First-principles data

With HSE06 hybrid DFT, we obtain for tetragonal TaW6Cu (P4/mmm) a density of states within about 0.2 eV of the Fermi level of 0.322 states/eV per atom.